Simulation summary

LDA run on Nb2V3Fe (P63/mmc), neutral Fe-on-Nb antisite, 36-atom cell finished: density of states within about 0.4 eV of the Fermi level = 1.084 states/eV per atom, spin polarisation near the Fermi level = 1.04 %, net spin moment of the cell = 3.315 μB, largest spin moment on one atom = 2.381 μB
optB88-vdW run on α-Ti3AlC2 finished: density of states within about 0.4 eV of the Fermi level = 0.334 states/eV per atom
SCAN+rVV10 run on monoclinic gold oxide (Au3O4) (P21/c, no. 14), Pt(Au) defect (site 2 of 2), 1/12 substitution finished: density of states within about 0.4 eV of the Fermi level = 0.332 states/eV per atom
GGA-PBEsol run on ZrAu3 (Pmmn), neutral Au vacancy (site 1 of 2), 32-atom cell finished: density of states within about 0.4 eV of the Fermi level = 0.462 states/eV per atom
r2SCAN+rVV10 run on monoclinic Ti2Nb4Ni9 intermetallic (Cm, no. 8) finished: density of states within about 0.4 eV of the Fermi level = 0.893 states/eV per atom, energy of mixing from Ti2Ni3 and Nb2Ni3 in the C2/m structure = 1.675 meV/atom
HSE run on tetragonal La2Ir3AgGa4 intermetallic (P-4m2, no. 115), neutral V(Ir) defect (5-fold site), 30-atom supercell finished: density of states within about 0.4 eV of the Fermi level = 0.543 states/eV per atom
r²SCAN run on Y3MgZnGa (Cm) finished: density of states within about 0.4 eV of the Fermi level = 0.651 states/eV per atom, shear modulus (Hill average) = 35.32 GPa, Young's modulus (Hill average) = 88.39 GPa, energy of mixing from Y3Zn2Ga and Y3Mg2Ga in the P-3m1 structure = -12.06 meV/atom, Poisson's ratio (Hill average) = 0.251, longitudinal speed of sound in a polycrystal = 4.645 km/s
r2SCAN+SOC run on Au3Ag2 (I4/mmm) finished: density of states within about 0.4 eV of the Fermi level = 0.242 states/eV per atom